Crystal; Symmetry; Theory; Equilibrium crystal shape (ECS) elongation; Flatness of the equilibrium crystal shape; Dominant facet family's share of the equilibrium crystal shape (ECS) area [%]; Weighted surface energy of the Wulff shape [J/m^2]; Formation energy at a particle size of 5 nm [eV/atom]; Equilibrium crystal shape (ECS) sphericity Ψ
Lu6Ge4O17; P2/c; r²SCAN; 1.026; 1.14; 27; 1.32; -2.868; 0.93